r2SCAN+U run on Fe2InO4 (#12) finished: bulk modulus = 171 GPa
r2SCAN run on Y2RhSb (#11) finished: unscreened plasma energy of free electrons = 1.85 eV, least unscreened plasma energy over polarisations = 1.12 eV, lowest plasmon = 14.21 eV, sunlight absorbed by an opaque piece = 50 %, daylight through a 10 nm film = 28 %, width of hyperbolic range = 0.00 eV